r2SCAN-D4//ωB97X-D3(BJ) run on the gas-phase dissociation WHF4 → WHF3 + F (remark: not checked against measurements) finished: bond cleavage energy at 0 K = 5.13 eV
PBE0-D3(BJ)//ωB97X-D3(BJ) run on gas-phase bond fission of CHF2Cl yielding CHFCl + F (remark: not checked against measurements) finished: bond cleavage energy at 0 K = 4.90 eV
ωB97M-V//ωB97X-D3(BJ) run on reaction RuF2(NH2)(g) → RuF2(g) + NH2(g) (remark: not checked against measurements; a ground state's spin is unsure) finished: bond cleavage energy at 0 K = 2.14 eV
CCSD(T)//ωB97X-D3(BJ) run on gas-phase dissociation PHMe → PH + CH3 (remark: not checked against measurements) finished: bond cleavage energy at 0 K = 2.79 eV
B2GP-PLYP-D3(BJ)//ωB97X-D3(BJ) run on Sn–H bond in gas-phase SnH (remark: not checked against measurements; an atom's spin-orbit lowering may be too small) finished: bond cleavage energy at 0 K = 2.45 eV
B2GP-PLYP-D3(BJ)//ωB97X-D3(BJ) run on gas-phase bond fission of BiF5 yielding BiF4 + F (remark: not checked against measurements) finished: bond cleavage energy at 0 K = 2.60 eV
PBE0-D3(BJ)//ωB97X-D3(BJ) run on gas-phase dissociation BMe2(NMe2) → BMe2 + NMe2 (remark: not checked against measurements) finished: bond cleavage energy at 0 K = 5.08 eV
ωB97M-V//ωB97X-D3(BJ) run on gas-phase dissociation Ru(EtCp)Et(CO)2 → Ru(EtCp)Et(CO) + CO (remark: not checked against measurements) finished: bond cleavage energy at 0 K = 1.37 eV
ωB97M-V//ωB97X-D3(BJ) run on Cu–Cl bond in gas-phase CuCl (remark: not checked against measurements) finished: bond cleavage energy at 0 K = 3.80 eV
PBE0-D3(BJ)//ωB97X-D3(BJ) run on the gas-phase dissociation ZrCpF2 → ZrF2 + Cp (remark: not checked against measurements; a ground state's spin is unsure) finished: bond cleavage energy at 0 K = 4.58 eV
PBE0-D3(BJ)//ωB97X-D3(BJ) run on gas-phase dissociation GeMeEt → GeMe + C2H5 (remark: not checked against measurements) finished: bond cleavage energy at 0 K = 2.48 eV
CCSD(T)//ωB97X-D3(BJ) run on reaction Re(OH)4(g) → Re(OH)3(g) + OH(g) (remark: not checked against measurements) finished: bond cleavage energy at 0 K = 3.45 eV
CCSD(T)//ωB97X-D3(BJ) run on the gas-phase dissociation GeH2(NH3) → GeH2 + NH3 (remark: not checked against measurements) finished: bond cleavage energy at 0 K = 0.88 eV
B2GP-PLYP-D3(BJ)//ωB97X-D3(BJ) run on gas-phase dissociation InMeF → InMe + F (remark: not checked against measurements) finished: bond cleavage energy at 0 K = 3.60 eV
PBE0-D3(BJ)//ωB97X-D3(BJ) run on gas-phase bond fission of SiOI2 yielding SiOI + I (remark: not checked against measurements) finished: bond cleavage energy at 0 K = 2.72 eV
ωB97M-V//ωB97X-D3(BJ) run on reaction FeF2(CO)(g) → FeF2(g) + CO(g) (remark: not checked against measurements) finished: bond cleavage energy at 0 K = 0.41 eV
CCSD(T)//ωB97X-D3(BJ) run on the gas-phase dissociation Fe(C4H6) → Fe + 1,3-C4H6, ligand: butadiene (remark: not checked against measurements) finished: bond cleavage energy at 0 K = 0.92 eV
r2SCAN-D4//ωB97X-D3(BJ) run on reaction Ga(OH)3(g) → Ga(OH)2(g) + OH(g) (remark: not checked against measurements) finished: bond cleavage energy at 0 K = 4.14 eV
PBE0-D3(BJ)//ωB97X-D3(BJ) run on the gas-phase dissociation BH2(NH2) → BH(NH2) + H (remark: not checked against measurements) finished: bond cleavage energy at 0 K = 4.33 eV
B2GP-PLYP-D3(BJ)//ωB97X-D3(BJ) run on reaction RhI(CO)2(g) → RhI(CO)(g) + CO(g) (remark: not checked against measurements; a ground state's spin is unsure) finished: bond cleavage energy at 0 K = 2.20 eV
B2GP-PLYP-D3(BJ)//ωB97X-D3(BJ) run on the gas-phase dissociation HfHCl3 → HfHCl2 + Cl (remark: not checked against measurements) finished: bond cleavage energy at 0 K = 5.43 eV
ωB97M-V//ωB97X-D3(BJ) run on gas-phase dissociation GeMe2(SiH3) → GeMe2 + SiH3 (remark: not checked against measurements; a structure keeps a stray imaginary mode) finished: bond cleavage energy at 0 K = 1.87 eV
r2SCAN-D4//ωB97X-D3(BJ) run on gas-phase dissociation GaEt2 → GaEt + C2H5 (remark: not checked against measurements) finished: bond cleavage energy at 0 K = 1.25 eV
B2GP-PLYP-D3(BJ)//ωB97X-D3(BJ) run on gas-phase dissociation MoCp2Br → MoCp2 + Br (remark: not checked against measurements) finished: bond cleavage energy at 0 K = 3.15 eV
CCSD(T)//ωB97X-D3(BJ) run on gas-phase dissociation RuCpH → RuCp + H (remark: not checked against measurements; some of this molecule's thresholds have a large triples correction) finished: bond cleavage energy at 0 K = 3.29 eV
ωB97M-V//ωB97X-D3(BJ) run on the gas-phase dissociation WOF4(AsH3) → WOF3(AsH3) + F (remark: not checked against measurements) finished: bond cleavage energy at 0 K = 5.05 eV
B2GP-PLYP-D3(BJ)//ωB97X-D3(BJ) run on gas-phase dissociation AuMe2(PMe3) → AuMe2 + PMe3 (remark: not checked against measurements) finished: bond cleavage energy at 0 K = 1.22 eV
ωB97M-V//ωB97X-D3(BJ) run on In–H2O bond cleavage in gas-phase In(OH2) (remark: not checked against measurements) finished: bond cleavage energy at 0 K = 0.11 eV
B2GP-PLYP-D3(BJ)//ωB97X-D3(BJ) run on gas-phase dissociation GaH3(py) → GaH2(py) + H, py: pyridine (remark: not checked against measurements) finished: bond cleavage energy at 0 K = 3.46 eV
ωB97M-V//ωB97X-D3(BJ) run on gas-phase dissociation Nb(OMe)2 → Nb(OMe) + OCH3 (remark: not checked against measurements) finished: bond cleavage energy at 0 K = 5.12 eV
PBE0-D3(BJ)//ωB97X-D3(BJ) run on gas-phase dissociation NHEt → MeCH=NH + H, parent molecule: ethylaminyl radical (remark: not checked against measurements) finished: bond cleavage energy at 0 K = 1.22 eV
B2GP-PLYP-D3(BJ)//ωB97X-D3(BJ) run on gas-phase bond fission of SiClI2 yielding SiClI + I (remark: not checked against measurements) finished: bond cleavage energy at 0 K = 1.55 eV